a mean-field microkinetic model on r²SCAN+rVV10//rev-vdW-DF2 (worse than guessing on published processes) gives CoAl thermal ALD on Al/Co-terminated CoAl(110) using sequential pulses of Co(acac)3, AlI3 and H2 (doses: 10 Pa for 2 s then 100 Pa for 10 s then 100 Pa for 10 s, with 5 s purges, acac: acetylacetonate) (remark: this model missed its lab check; the model has no sink for the precursor's carbon, so any that stays limits growth; the slab's lower magnetic state isn't used; no growth of CoAl, with solid Al2O3 favoured; that may be false, as this functional puts deposition too far uphill) a net Al growth per cycle (100 °C) of 0.00 atoms/nm², a net Co growth per cycle (100 °C) of 0.00 atoms/nm², a net Al growth per cycle (200 °C) of 0.00 atoms/nm², a net Co growth per cycle (200 °C) of 0.00 atoms/nm², a net Al growth per cycle (300 °C) of 0.00 atoms/nm² and a net Co growth per cycle (300 °C) of 0.00 atoms/nm².
a mean-field microkinetic model on optB88-vdW//rev-vdW-DF2 (worse than guessing on published processes) gives Al3Ta deposition on Al-terminated Al3Ta(110) by thermal ALD with alternating exposures to first Ta(CH3)3Cl2 and then AlH3(N(CH3)3) (doses: 10 Pa for 2 s then 100 Pa for 10 s, with 5 s purges) (remark: this model missed its lab check; growth from the precursor alone may be false; the model has no sink for the precursor's carbon, so any that stays limits growth; some by-products' volatility is assumed; saturation is unsure, as dense layers rebuild the surface; no growth of Al3Ta, with solid TaC favoured; that may be false, as this functional puts deposition too far uphill; the co-reactant alone keeps depositing its own metal; not yet steady) a net Al growth per cycle (100 °C) of 0.0099 atoms/nm² and a net Ta growth per cycle (100 °C) of 0.00 atoms/nm².
a mean-field microkinetic model on rev-vdW-DF2 (worse than guessing on published processes) predicts that thermal ALD of RuAl on Al-terminated RuAl(100) from Ru(C6H6)(chd), then Al(CH3)2Cl, then H2 (doses: 10 Pa for 2 s then 100 Pa for 10 s then 100 Pa for 10 s, with 5 s purges, chd: 1,3-cyclohexadiene) (remark: this model missed its lab check; growth from the precursor alone may be false; the model has no sink for the precursor's carbon, so any that stays limits growth; no growth of RuAl, with solid C favoured; that may be false, as this functional puts deposition too far uphill; not yet steady) has a net Al growth per cycle (200 °C) of 0.028 atoms/nm² and a net Ru growth per cycle (200 °C) of 0.00 atoms/nm².
a mean-field microkinetic model on optB88-vdW//rev-vdW-DF2 (worse than guessing on published processes) gives thermal ALD of NiAl on Al/Ni-terminated NiAl(110) from NiCp(NO), then Al(CH3CH(CH2)CH3)3 (doses: 10 Pa for 2 s then 100 Pa for 10 s, with 5 s purges) (remark: this model missed its lab check; the model has no sink for the precursor's carbon, so any that stays limits growth; no growth of NiAl, with solid AlN favoured; that may be false, as this functional puts deposition too far uphill; the co-reactant alone keeps depositing its own metal; not yet steady) a net Al growth per cycle (300 °C) of 0.00 atoms/nm² and a net Ni growth per cycle (300 °C) of 0.00 atoms/nm².